Calculated properties

With DFT (r2SCAN), we obtain for indium sulfide [No. 167] a hole polaron coupling constant α of 1.4 and an electron Fröhlich coupling constant of 0.47.
Calculations on GaScO3 [No. 15] with DFT (r2SCAN) yield a hole polaron coupling constant α of 3.9 and an electron Fröhlich coupling constant of 1.7.
With DFT (r2SCAN), we obtain for CdAg2GeS4 [No. 33] a hole polaron coupling constant α of 1.2 and an electron Fröhlich coupling constant of 0.46.
With DFT (r2SCAN), we obtain for ordered In0.75Al0.25Sb [No. 215] a hole polaron coupling constant α of 0.14 and an electron Fröhlich coupling constant of 0.044.
With DFT (r2SCAN), we obtain for half-Heusler TiPtSn [F-43m] a hole polaron coupling constant α of 0.33 and an electron Fröhlich coupling constant of 0.23.
Calculations on ordered GaAs0.75P0.25 [No. 215] with DFT (r2SCAN) yield a hole polaron coupling constant α of 0.16 and an electron Fröhlich coupling constant of 0.070.
With DFT (r2SCAN), we obtain for α-AlF3 [R-3c] a hole polaron coupling constant α of 9.2 and an electron Fröhlich coupling constant of 2.9.
With DFT (r2SCAN), we obtain for Tl2SiSe3 [No. 2] a hole polaron coupling constant α of 2.4 and an electron Fröhlich coupling constant of 1.9.